First-principles data

an isolated pair of neutral Br and Ru atoms, lowest electronic state found, classical scattering by the repulsive part of the potential, by centre-of-mass energy
functional: scalar-relativistic r2SCAN
remark: not checked against measurements
diffusion cross-section Q⁽¹⁾ at E = 100 eV: 4.55 Å²
diffusion cross-section Q⁽¹⁾ at E = 300 eV: 2.95 Å²
diffusion cross-section Q⁽¹⁾ at E = 1000 eV: 1.61 Å²
diffusion cross-section Q⁽¹⁾ at E = 3000 eV: 0.843 Å²

isolated neutral P–Pd atom pair, lowest electronic state found, classical scattering by the repulsive part of the potential, by centre-of-mass energy
functional: scalar-relativistic CCSD(T)
remark: not checked against measurements
diffusion cross-section Q⁽¹⁾ at E = 100 eV: 3.61 Å²
diffusion cross-section Q⁽¹⁾ at E = 300 eV: 2.30 Å²
diffusion cross-section Q⁽¹⁾ at E = 1000 eV: 1.19 Å²
diffusion cross-section Q⁽¹⁾ at E = 3000 eV: 0.575 Å²